First-principles data

an InBP2(11-20) slab (R3m, no. 160) (7.3 Å thick layer) was studied in DFT-HSE06, where its theoretical band gap equals 1.46 eV.